Task: estimate the r²SCAN+rVV10 result for SnGaO₂ (space group C2/m, monoclinic).
Answer: crystallographic density Dx 6.12 g/cm3, ΔE vs. competing phases 53 meV/atom, E_coh per atom 4.70 eV/atom and DOS at EF 0.08 per eV per atom